PET-OMat-S (machine-learned potential) run on Ti2PtNiCu2Al2 [P-4m2], W substituting for Ti, 1 in 8 finished: substitution energy = 2.2 eV
HSE12 run on CrNi5 [P4/mmm], (110) surface, 8.6 Å film finished: net magnetic moment = 1.4 μB per atom